According to DFT (r2SCAN), Ba<sub>3</sub>(BO<sub>3</sub>)(PO<sub>4</sub>) (space group No. 186) (remark: signs depend on the cell's orientation) has a linear electrooptic coefficient r13 (ionic term) of -1.04 pm/V, a linear electrooptic coefficient r33 (ionic term) of 0.37 pm/V and a linear electrooptic coefficient r51 (ionic term) of 0.03 pm/V.
At the DFT (r2SCAN) level, DyNiSb (space group No. 216) (remark: signs depend on the cell's orientation) shows a linear electrooptic coefficient r41 (ionic term) of -0.72 pm/V.
At the DFT (r2SCAN) level, GeRuS (space group Pmn21) (remark: signs depend on the cell's orientation) shows a linear electrooptic coefficient r33 (ionic term) of 1.20 pm/V, a linear electrooptic coefficient r51 (ionic term) of 1.48 pm/V, a linear electrooptic coefficient r13 (ionic term) of 0.63 pm/V, a linear electrooptic coefficient r23 (ionic term) of 0.93 pm/V and a linear electrooptic coefficient r42 (ionic term) of 0.61 pm/V.
According to DFT (r2SCAN), Cu<sub>2</sub>CdSiTe<sub>2</sub>S<sub>2</sub> (space group No. 5) (remark: signs depend on the cell's orientation) has a linear electrooptic coefficient r32 (ionic term) of 1.02 pm/V, a linear electrooptic coefficient r43 (ionic term) of 0.49 pm/V, a linear electrooptic coefficient r63 (ionic term) of 0.65 pm/V, a linear electrooptic coefficient r52 (ionic term) of 0.52 pm/V, a linear electrooptic coefficient r22 (ionic term) of 0.67 pm/V and a linear electrooptic coefficient r41 (ionic term) of 0.09 pm/V.